First-principles data

compound	space group	method	electron occupation of the 5p subshell per indium atom	indium 5p band centre (filled states only, Fermi level at zero) [eV]
TiCuIn	P63/mmc	r²SCAN	2.8	-2.89